Compound  Space group  System  Method  Distance from Pd to its nearest atom (in the bulk) [Å]  Löwdin charge of Pd (in the bulk) [e]
W  Im-3m  Pd on W's site at the 1/2⟨111⟩ edge dislocation, Burgers vector 1/2⟨111⟩, line along ⟨112⟩, glide plane (110), one defect per 7.7 Å of line  DFT-PBEsol  2.76  0.33